Computed values

[DFT (LDA)] GeSe, neutral Se monovacancy in a sheet, supercell size: 36 atoms: ionization energy = 4.34 eV
[DFT-HSE06] SnGe₂Se₃ (P3m1), (112̄0) surface, film thickness 4.0 Å: ionization energy = 5.17 eV